{"compound": "TaMoTiC3", "space_group": "P3m1", "system": "pressure: 8 GPa", "method": "MS2", "DOS within ~0.2 eV of EF [states/eV per atom]": 0.383}
{"compound": "Al5GaPBi2Sb3", "space_group": "Cm", "method": "r²SCAN", "hole effective mass mh* harmonically averaged over directions [m_0]": 0.132}